1. Ca$_3$Ir$_4$Sn$_4$ [I$\bar{4}$3m]: GGA-PBEsol volume 23.0 Å³/atom
2. Ge$_3$Si$_2$ [Imm2], neutral Si self-interstitial, 30-site supercell, μ_Ge at the Ge-rich limit: r²SCAN (remark: doubtful) defect formation energy 4.38 eV
3. MnFe$_5$Co$_6$ [C2/m], substitutional Pt on the Co site (next to 6 Fe and 2 Mn), site fraction 1/12: HSE06 density of states within about 0.4 eV of the Fermi level 0.140 states/eV per atom, spin polarisation near the Fermi level 70.48 %, net spin moment of the cell 58.91 μB, largest spin moment on one atom 3.719 μB
4. CrP$_2$ (chromium diphosphide) [C2/m], (100) facet, thickness t = 10.6 Å: r²SCAN work function 4.68 eV
5. Hf$_3$Ge$_2$ [P4/mbm], substitutional Fe on the Ge site, site fraction 1/12: MACE-MPA-0 (machine-learned potential) substitution energy 1.64 eV
6. MoW$_3$Rh$_8$ [Cm]: WC (remark: doubtful: it includes the strain energy of another functional's geometry) energy of mixing from MoRh2 and WRh2 in the Cmcm structure -0.582 meV/atom
7. La$_3$Al$_2$ [P4/mbm]: PET-OMat-S (machine-learned potential) shear modulus (Hill average) 16.83 GPa, Young's modulus (Hill average) 44.67 GPa, elastic constant C11 55.39 GPa, elastic constant C12 44.00 GPa, elastic constant C13 29.89 GPa, elastic constant C33 70.25 GPa
8. Rh$_4$NiSi$_2$ [R$\bar{3}$m], substitutional Al on the Si site, site fraction 1/8: HSE06 (remark: doubtful: it includes the strain energy of another functional's geometry) substitution energy -1.72 eV
9. TiGa [I41/amd], (001) surface, 9.6 Å film: SCAN+rVV10 density of states within about 0.2 eV of the Fermi level 0.733 states/eV per atom
10. Hf$_3$ZrN$_4$ [R3m], neutral Zr vacancy defect, 32-atom simulation cell: r²SCAN density of states within about 0.4 eV of the Fermi level 0.293 states/eV per atom
11. CrRu$_8$ [I4/mmm]: MACE-MPA-0 (machine-learned potential) volume 13.8 Å³/atom
12. HfZrCl$_8$ [P2]: HSEsol (remark: doubtful: it includes the strain energy of another functional's geometry) energy of mixing from ZrCl4 and HfCl4 in the P2/c structure -0.135 meV/atom
13. Ba2UMnS6 [Fm-3m]: r²SCAN shear modulus (Hill average) 29.35 GPa, Young's modulus (Hill average) 76.02 GPa, elastic constant C11 108.2 GPa, elastic constant C12 38.55 GPa, elastic constant C44 26.19 GPa, highest zone-centre vibration of the computed cell 389.6 cm⁻¹
14. six-layer hexagonal barium ruthenate, substitutional Sr on the Ba site (site 1 of 2), site fraction 1/6: GGA-PBEsol density of states within about 0.4 eV of the Fermi level 0.640 states/eV per atom
15. delafossite silver indium oxide [R$\bar{3}$m], substitutional Ta on the In site, site fraction 1/7: HSE06 calculated widest gap near the Fermi level 1.388 eV, calculated gap between filled and empty levels 0.000 eV; vs expt.: undoped AgInO2 (R-3m): band gap = 2.0 eV
16. LuNbO$_4$ (lutetium niobate) [C2/m], (001) facet, thickness t = 6.7 Å: r²SCAN electron affinity 3.33 eV
17. HfTiNi$_2$Si$_8$ [P1], neutral Si vacancy defect (site 1 of 8), 36-atom supercell, referenced to the pure elements: HSE06 (remark: doubtful: it includes the strain energy of another functional's geometry) defect formation energy 0.75 eV
18. CdZn2Se3, neutral Zn-on-Cd antisite in a sheet, 36-atom cell: r²SCAN ionization energy 6.30 eV
19. RuSe$_2$ (ruthenium diselenide) [Pa$\bar{3}$], neutral Ru vacancy defect, 24-atom simulation cell: r²SCAN mean outward shift of the defect site's first shell of neighbours 0.046 Å, largest shift of a host atom 0.049 Å
20. NbPd$_{14}$Au [P4/mmm], neutral Au-on-Pd antisite (site 2 of 5), 32-atom simulation cell: r²SCAN mean outward shift of the defect site's first shell of neighbours 0.018 Å, largest shift of a host atom 0.022 Å
21. K$_2$SrNiN$_6$O$_{12}$ [Fm$\bar{3}$], neutral N vacancy defect, 44-atom simulation cell: PBEsol+U net spin moment of the cell 5 μB, largest spin moment on one atom 1.574 μB
22. B11 TiAg, substitutional Cd on the Ag site, site fraction 1/16: vdW-DF2 substitution energy 0.12 eV
23. Sc$_2$IrCoGa$_4$ (010) surface [Amm2], thickness t = 10.2 Å: r²SCAN surface energy 1.74 J/m2
24. Mo$_3$Se$_2$S$_2$Te$_2$ [Cm]: r²SCAN+rVV10 energy of formation -0.68 eV/atom